{"compound": "amorphous InGaZnO4", "system": "Ga atom (bonded to 5 O; 3.41 Å from the defect) at interstitial H (charge -1; as H on metal; nearest metals Zn at 1.6 Å, Zn at 1.8 Å, In at 2.7 Å, In at 2.7 Å and Zn at 3.2 Å)", "method": "DFT (r2SCAN)", "remark": "not checked against measurements; a learned potential made the glass; usually not the lowest form at this charge; includes a lasting rearrangement of the glass; without the cell's charged background, about 0.2 eV higher per unit of positive charge; with the core hole its sign may differ", "Ga 1s binding energy shift in the initial-state approximation, relative to the Ga mean in the pristine film [eV]": -0.16, "change in the atom's initial-state Ga 1s binding energy on introducing the defect [eV]": -0.01}